Computed values

According to PBEsol, Ba2 Cu2 Ga1 [#71] has a G of 12 GPa and an E of 32 GPa. According to r2SCAN+rVV10, Ba1 La2 Sr2 Te6 Y1 [#164] has a G of 24 GPa and an E of 61 GPa. According to r2SCAN, Co1 Ni2 W1 [#139] has a G of 106 GPa and an E of 280 GPa. At the r2SCAN level, S10 Sr1 Y11 Zn2 [#129] shows a G of 52 GPa and an E of 129 GPa. At the r2SCAN level, S38 Ta7 V12 W1 [#143] shows a G of 29 GPa and an E of 70 GPa. At the r2SCAN level, Ni2ZnGe [Fm-3m] shows a G of 42 GPa and an E of 117 GPa. According to r2SCAN, hcp Rh [#194] has a G of 108 GPa and an E of 288 GPa. Experimentally, Rh (Fm-3m) has a Young's modulus of 370 GPa. Experimentally, Rh (fcc, Fm-3m) has a shear modulus of 150 GPa. At the r2SCAN level, ScZr7Al6 [P-6m2] shows a G of 84 GPa and an E of 200 GPa. According to r2SCAN, Ti4CuAu3 [Pmma] has a G of 51 GPa and an E of 136 GPa. At the r2SCAN+rVV10 level, Ga1 Ge2 Sb1 [#122] shows a G of 40 GPa and an E of 98 GPa. At the r2SCAN+D4 level, Li2HfN2 [P-3m1] shows a G of 131 GPa and an E of 305 GPa. According to r2SCAN, Al2 Dy1 O6 Sm1 [#31] has a G of 125 GPa and an E of 312 GPa.